Ti2S3Se (space group Pm)
functional: HSE
remark: doubtful: it includes the strain energy of another functional's geometry
E_f: -1.42 eV atom⁻¹

SrZn2GeP (space group I4mm)
functional: GGA-PBEsol
basal-plane resistivity scaling figure of merit (ρ0λ): 18.69 10⁻¹⁶ Ω m²
ρ × λ parallel to the c axis: 88.62 10⁻¹⁶ Ω m²
VRH Poisson's ratio: 0.323
longitudinal acoustic velocity (polycrystalline average): 4.081 km/s
S-wave velocity of the polycrystalline material: 2.088 km/s
Debye temperature ΘD from the average sound velocity: 255.9 K

Sc2Cu3Zn (space group P-3m1), on the lattice of Sc2Ir3Zn
functional: rev-vdW-DF2
N(E) within ~0.2 eV of EF: 0.635 states/eV per atom

Au8SnSi (space group P-42m)
functional: GGA-PBEsol
remark: doubtful: the cell and its end members may not have kept one structure
energy of mixing ΔE_mix (reference states: Au4Si and Au4Sn, both in space group I-42m): 7.309 meV per atom